amorphous mixed oxide of indium, gallium and zinc in the atomic proportions 1:1:2, O atom (bonded to 1 Ga and 2 Zn; 3.77 Å from the defect) at interstitial H (charge +1; as a hydroxyl; nearest metals Ga at 2.5 Å, Zn at 2.6 Å, Zn at 2.6 Å, Ga at 2.7 Å and In at 2.7 Å) | DFT (r2SCAN) (remark: such values missed their lab check; a learned potential made the glass) | NQCC C_Q for ¹⁷O: 4.91 MHz | EFG asymmetry parameter η: 0.56
WNiP (P-62m), r2SCAN structure | LAK | Sharvin conductance per unit area through the (0001) plane: 0.459 ×10¹⁵ S/m² | Sharvin conductance per unit area through the (10-10) plane: 0.476 ×10¹⁵ S/m² | Sharvin conductance per unit area through the (11-20) plane: 0.476 ×10¹⁵ S/m² | Sharvin conductance per unit area through the (10-11) plane: 0.470 ×10¹⁵ S/m²
the gas-phase dissociative electron attachment e⁻ + WF3Cl2 → WF2Cl2 + F⁻ | B2GP-PLYP-D3(BJ)//ωB97X-D3(BJ) (remark: not checked against measurements) | 0 K thermochemical limit for the reaction: 1.49 eV
single Cl adatom on unpassivated Ti-terminated TiN(111) | transition-state theory on RPBE with rev-vdW-DF2's prefactor (remark: the same calculation in r2SCAN+rVV10 missed its lab check on barriers; the program warned about an electronic state; the slab's magnetism may be an artefact) | per-path rate constant for hopping in the lowest-barrier direction at 25 °C: 2e+08 s⁻¹ | per-path rate constant for hopping in the lowest-barrier direction at 100 °C: 1.4e+09 s⁻¹ | per-path rate constant for hopping in the lowest-barrier direction at 250 °C: 1.3e+10 s⁻¹ | per-path rate constant for hopping in the lowest-barrier direction at 400 °C: 4.6e+10 s⁻¹
initially bare bixbyite Y2O3(111), after adsorbing 9.3 HF per nm², removal of one surface atom as H2O(g), 1.94 nm² cell | HSE06//r²SCAN+rVV10 (remark: not checked against measurements; a rebuilt layer, which a real surface needn't reach; an upper bound) | removal energy at the easiest site found, with any ligands taken from the surface: 0.73 eV
EtSH adsorbed on hydroxylated monoclinic ZrO2(-111), with 4.5 bridging OH per nm², coverage 0.75 per nm², reacted: split into C2H5S (on Zr) and H (on O), 1 S-H bond opened | r²SCAN+rVV10 (remark: not checked against measurements; other products may be lower) | reactive chemisorption energy, gas-phase reference (negative = exothermic): -1.35 eV
aqueous species Si(C₂H₃O₂)(OH)₄⁻, trigonal bipyramidal, singlet, ligand bound by 1 carboxyl O; ligand, in any protonation state: acetate | ωB97M-V/SMD//B3LYP-D4 with no outer waters | Wiberg bond index between Si and the carboxyl O of the ligand: 0.39 | lowest Wiberg index between silicon and a hydroxo ligand: 0.59 | maximum silicon–hydroxide bond order (Wiberg): 0.72
melt-quenched amorphous InGaZnO₄ (quench rate 3 K/ps), O vacancy (charge +1; the missing O was bonded to 1 In, 1 Ga and 1 Zn; nearest metals Ga at 1.6 Å, Zn at 1.8 Å, In at 2.0 Å, Zn at 3.4 Å and In at 3.4 Å) | hybrid DFT (HSE06) (remark: not checked against measurements; a learned potential made the glass) | energy relative to the average of the two neighboring charge states (positive if this form is never stable): 0.81 eV
α-Al₂O₃, W-for-Al substitution, neutral, 3 unpaired electrons, averaged over directions | HSE06 (partly with r²SCAN force constants) + T-matrix and Boltzmann transport (remark: the same calculation in r2SCAN missed its lab check; leaves out scattering by the defect's spin or reorientation; may not be converged in the phonon mesh) | defect concentration nd that lowers κL by 10% at room temperature: 1.4e+19 cm^-3 | defect concentration nd that lowers κL by 50% at room temperature: 2.6e+20 cm^-3
In3AlAs4 (P-43m), Ru on Al's site, an ordered alloy | DD-RSH-CAM | free-to-bound emission linewidth at room temperature (hole capture in charge state 0): 0.25 eV
gas-phase reaction IrCl(PF3)2 → IrCl(PF3) + PF3 | a collision-limit estimate on r²SCAN-D4//PBE0-D3(BJ) (remark: not checked against measurements; spin-orbit coupling is treated only roughly) | upper bound on log10(k∞/s⁻¹) at 200 °C: -11.4 | upper bound on log10(k∞/s⁻¹) at 300 °C: -5.9 | upper bound on log10(k∞/s⁻¹) at 400 °C: -2.1
cleavage of the AlCl–H₂O bond in gas-phase AlCl(OH₂) | B2GP-PLYP-D3(BJ)//ωB97X-D3(BJ) (remark: not checked against measurements) | bond dissociation energy D_0: 0.29 eV